Computed values

PBE gives neutral interstitial In in ScIn3O6 in R3 (supercell size: 30 atoms, reference: pure elements) (remark: doubtful) a ΔEf of 4.7 eV.